First-principles data

We ran r²SCAN+rVV10 on a surface Ti atom (bonded to 5 O, and to Cl of the adsorbate; 0.8 Å below the adsorbate-free surface's top heavy atom; one of 2 alike) beside intact adsorbed MoOCl4 on pristine anatase TiO$_{2}$(101) (adsorbate coverage of 0.86 per nm²) (remark: partly dissociated, with a bond stretched by over 18%; at best metastable, as a reacted form is lower) and found that its minimum Ti–O bond length is 1.83 Å, its length of the longest titanium–oxygen bond is 2.06 Å and its titanium–chlorine bond distance to the adsorbate is 2.65 Å.